DFT (PBEsol) run on α-cristobalite SiO2(101) with 4.9 single silanols per nm², band of the bend of OH bonded to Si (mixed with the Si-O stretch of OH bonded to Si; motion of the slab's own bonds; one mode per cell) at the reacting site before the step O-SiMe3* + SiH(NMe2)3 → O-SiH(NMe2)2* + SiMe3(NMe2) (earlier: SiMe3(NMe2) binds at O-H and loses NMe2 as HNMe2), 1.6 nm² cell (remark: not checked against measurements; rough, from few k-points) finished: IIR per cell (in-plane, x + y) = 82 km/mol
DFT (PBEsol) run on interstitial F in a stack of amorphous SiO2 between TaN(001) electrodes with 4.0 extra O per nm², distance to the outermost electrode plane 1.7 Å, interface 1, sheet density 8.0×10¹³ cm⁻² (remark: one site in one model; not checked against measurements) finished: ΔEf at the gate-electrode Fermi level, F2 molecules as reference = -3.94 eV
PBEsol ΔSCF on r²SCAN+rVV10 geometries run on bare β-Si3N4 (0001) surface, C atom (bonded to 2 H, N and C; C-N 1.49 Å, C-C 1.52 Å) of intact adsorbed SiH2(NEt2)2, adsorption density 0.67 nm⁻² (remark: its lab check passed, but had no case like this; the surface is metastable, as it has a lower form; partly dissociated, with a bond stretched by over 18%; at best metastable, as a reacted form is lower) finished: binding energy Eb of the carbon 1s level with respect to the vacuum level of the surface without adsorbates (calibrated to one measured line) = 290.80 eV
HSE06 on r²SCAN geometries run on melt-quenched amorphous InGaZnO4 (quench rate 3 K/ps), Ga atom (bonded to 4 O; 3.69 Å from the defect) at an O vacancy holding one H (charge -1; as H on metal; the missing O was bonded to 1 In, 1 Ga and 1 Zn; nearest metals Zn at 1.7 Å, In at 2.0 Å, Ga at 2.6 Å, Ga at 3.4 Å and Ga at 3.6 Å) (remark: such values missed their lab check; a learned potential made the glass; metals trap two of the electrons, and in HSE06 such forms are almost never as stable as charge +1) finished: C_Q(⁷¹Ga) = 15.1 MHz
r²SCAN+rVV10 run on cluster of 3 palladium atoms on an octahedrally coordinated (1T) HfS2 monolayer, lowest-energy structure lying parallel to the surface finished: r_min(Pd-Pd) within the cluster = 2.74 Å, closest contact with a surface S atom = 2.34 Å, total Bader charge of the cluster = 0.02 e, Hirshfeld net spin population N↑ − N↓ of the cluster = 0.0 μB, E_adh, frozen free-cluster reference (positive = bound) = 7.53 eV
ωB97M-V/SMD//B3LYP-D4 run on Ge-Ge scission by OH⁻(aq) (Ge model cluster: GeH2(GeH3)-GeH3), explicit solvation by 2 extra waters, 1 molar etchant, direct channel, not via an adduct (remark: this method missed its lab check) finished: ΔE_elec of the reactant complex vs. separated reactants = -21.0 kJ mol⁻¹, ΔE_elec of the intermediate (bond ruptured, new substituent on the central atom) relative to infinitely separated reactants = 14.8 kJ mol⁻¹, second-step (H transfer) transition-state electronic energy relative to the reactants at infinite separation = 63.8 kJ mol⁻¹, electronic energy of the product complex relative to the isolated reactants = -6.3 kJ mol⁻¹
HSE06 hybrid DFT run on O vacancy with added NH near the interface of amorphous ZrO2 on amorphous Al2O3, at a depth of 0.1 Å in amorphous Al2O3 from interface 1 (remark: one site in one model; includes a wider rearrangement of the stack; a lower structure may be missing; not checked against measurements) finished: passivation energy relative to N2 and H2 molecular reservoirs (negative = exothermic), EF at midgap of amorphous ZrO2 = -0.21 eV, energy of the passivation reaction with NH3 that releases H2 (negative = exothermic), EF at midgap of amorphous ZrO2 = 0.90 eV
ωB97M-V//ωB97X-D3(BJ) run on the gas-phase dissociation SiF3(SMe)⁺ → SiF3 + SMe⁺ (rearranged) (remark: not checked against measurements) finished: energy of dissociation at 0 K = 2.15 eV
r2SCAN meta-GGA run on non-crystalline Ga-Zn oxide of metal composition Ga:Zn = 5:1, Ga atom (bonded to 5 O; 3.31 Å from the defect) at an O vacancy with one H 3.9 Å away (charge -1; as H on metal; the missing O was bonded to 2 Ga and 2 Zn; the metals nearest to the vacant site are Ga at 1.4 Å, Ga at 1.7 Å, Ga at 2.1 Å, Ga at 3.0 Å and Ga at 3.6 Å) (remark: not checked against measurements; a learned potential made the glass; metals trap two of the electrons; without the cell's charged background, about 0.2 eV higher per unit of positive charge; with the core hole its sign may differ) finished: Ga 1s binding energy shift in the initial-state approximation, relative to the Ga mean in the pristine film = -0.34 eV, initial-state Ga 1s core-level binding energy shift relative to the same atom in the defect-free structure = 0.06 eV
DFT (PBEsol) run on pristine β-Ga2O3(010), band of the Si-O stretch of O bonded to two Ga and Si (one mode per cell) at the reacting site after the step SiMe3(NMe2) → SiMe3* + NMe2*, in-plane cell area of 1.4 nm² (remark: not checked against measurements; the product may have lower forms) finished: infrared intensity per cell for polarization perpendicular to the surface = 19 km/mol
PBEsol on r²SCAN+rVV10 geometries run on free-standing fluorite-type CeO2 (Fm-3m) nanosheet with (100) faces and 6 cation layers, 3 HF adsorbed on each surface per 29 Å² cell (remark: not checked against measurements; some molecules are loosely bound and turn easily; sensitive to the arrangement of H) finished: absolute difference in E_vac between the top and bottom surfaces = 0.00 eV
HSE06 on r²SCAN geometries run on amorphous oxide with a metal composition of In:Ga:Zn = 1:4:1, Ga atom (bonded to 4 O; 3.45 Å from the defect) at interstitial H (charge -1; as a hydroxyl; nearest metals Zn at 2.7 Å, In at 2.7 Å, In at 3.1 Å, Zn at 3.2 Å and Ga at 3.3 Å) (remark: such values missed their lab check; a learned potential made the glass; metals trap two of the electrons, and in HSE06 such forms are almost never as stable as charge +1) finished: C_Q(⁷¹Ga) = -14.4 MHz
RPBE ΔSCF on r²SCAN+rVV10 geometries run on clean NiAl(110), surface Ni atom (bonded to 6 Al and 3 Ni, and to W of the adsorbate; 0.2 Å below the adsorbate-free surface's top heavy atom) beside intact adsorbed WCl6, adsorption density 1.08 nm⁻² (remark: its lab check passed, but had no case like this; partly dissociated, with a bond stretched by over 18%; may be in another magnetic state; at best metastable, as a reacted form is lower) finished: BE(Ni 2p3/2) relative to the Fermi edge with single-line experimental calibration = 852.93 eV, Ni 2p3/2 CLS relative to the substrate component = 0.05 eV
r2SCAN meta-GGA run on non-crystalline In-Zn oxide of metal composition In:Zn = 1:2, O atom (bonded to 2 In and 2 Zn; 2.52 Å from the defect) at an O vacancy (charge +2; the missing O was bonded to 2 In and 2 Zn; nearest metals In at 2.2 Å, Zn at 2.2 Å, In at 2.3 Å, Zn at 2.8 Å and Zn at 3.4 Å) (remark: not checked against measurements; a learned potential made the glass; without the cell's charged background, about 0.2 eV higher per unit of positive charge; with the core hole its sign may differ) finished: O 1s binding energy shift in the initial-state approximation, relative to the O mean in the pristine film = -0.09 eV, initial-state O 1s core-level binding energy shift relative to the same atom in the defect-free structure = -0.12 eV
RPBE run on diffusion of the N vacancy in bulk rock-salt ZrN (remark: not checked against measurements) finished: migration energy = 3.22 eV
DD-r²SCAN run on monoclinic O2Zr (space group P21/c), antimony replacing zirconium, net spin moment: 1 μB for charge 0, 0 μB for charge -1 (remark: one charge is never the lowest (negative U); the host also self-traps holes; such values missed their lab check) finished: vertical photoluminescence energy for hole capture at charge -1 = 2.05 eV, Franck-Condon photoionization energy for hole release from charge 0 = 4.48 eV
DD-r²SCAN run on cubic In2O3, nitrogen replacing oxygen, net spin moment: 2 μB for charge +3, 1 μB for charge +2 (remark: the host also self-traps holes; such values missed their lab check) finished: vertical photoluminescence energy for hole capture at charge +2 = 0.42 eV, Franck-Condon photoionization energy for hole release from charge +3 = 3.24 eV
binary-encounter-Bethe (BEB) theory on G0W0 levels//ωB97X-D3(BJ) run on gaseous InCl2(iPr-amd), name: dichloro(N,N'-diisopropylacetamidinato)indium (remark: not checked against measurements) finished: kiz (Maxwellian, Te = 2 eV) = 8.3e-16 m³/s, kiz (Maxwellian, Te = 3 eV) = 7e-15 m³/s, kiz (Maxwellian, Te = 5 eV) = 4.7e-14 m³/s, kiz (Maxwellian, Te = 10 eV) = 2.5e-13 m³/s
r2SCAN meta-GGA run on Zr diffusion along the coincidence interface of Rh(111) with O-terminated α-quartz SiO2(0001), matched at 13:4 surface cells, rotated by 13.9°, SiO2 strained by -1.5% and -1.5% (remark: this method missed its lab check; an idealized interface; metastable, as the host can rebuild around the defect) finished: solute segregation energy from the preferred site in bulk rhodium (negative for binding) = -3.61 eV
r²SCAN+rVV10 run on initially bare Cu(100), after adsorbing 11.8 F per nm², 1.01 nm² cell (remark: a rebuilt layer, which a real surface needn't reach) finished: mean Bader charge before modification of surface Cu bonded to 3 F of the added atoms = -0.02 e, mean Bader charge of surface Cu bonded to 3 added F, after modification = 0.47 e, ⟨d(Cu–Cu)⟩ of the intact back bonds before modification for surface Cu bonded to 3 of the added F atoms = 2.499 Å, mean bond distance from surface Cu carrying 3 added F to its back-bonded Cu neighbors, intact bonds, after modification = 2.527 Å
r²SCAN+rVV10 run on sulfur adatom on zinc (0001) finished: shortest distance to an Zn atom at the most stable adsorption site = 2.28 Å, height above the topmost atom of the clean surface at the most stable adsorption site = 1.96 Å, atoms-in-molecules (AIM) charge at the lowest-energy site = -0.84 e, absolute Hirshfeld spin moment of the adatom at its most stable site = 0.00 μB, E_hcp − E_fcc = -0.076 eV
r²SCAN molecular dynamics run on reconstructed amorphous Al2O3 with F, recoil ejection of F from the surface, 8.471 eV primary knock-on atom F in the topmost position, 1 F–Al bond to the slab, directed along the normal toward vacuum, 1.11 nm² cell, 0 K, one simulation (remark: a learned potential made the glass) finished: vertical rise Δz of F at 6 fs = 0.54 Å, vertical rise Δz of F at 12.91 fs = 1.07 Å, vertical rise Δz of F at 19.71 fs = 1.50 Å, vertical rise Δz of F at 29.48 fs = 2.02 Å, vertical rise Δz of F at 41.2 fs = 2.53 Å, vertical rise Δz of F at 54.76 fs = 3.02 Å
HSE06 hybrid DFT run on diamond cubic Si (space group Fd-3m), S on Si's site next to interstitial N, in its lowest form at each charge (remark: a charge isn't stable at this strain) finished: formation energy shift for q = 0 under -2% in-plane biaxial strain on (001), energetically preferred orientation = -91 meV, formation energy shift for q = 0 under +2% in-plane biaxial strain on (001), energetically preferred orientation = -332 meV, strain-induced shift in formation energy for the lowest-energy defect orientation, uniaxial stress along [110], +1% strain, q = 0 = -116 meV
PBE0-D3(BJ)/SMD//B3LYP-D4 run on breaking of the silicon-silicon bond in Si(SiH3)2(OH)-SiH3 (a molecular model of silicon) by the OH⁻ ion in water, 6 additional explicit H₂O, etchant at 1 mol L⁻¹, associative reaction path (remark: this method missed its lab check; the change with temperature is unreliable) finished: common logarithm of the transition-state theory (TST) rate per bond per second in 1 molar etchant at 80 °C = 4.6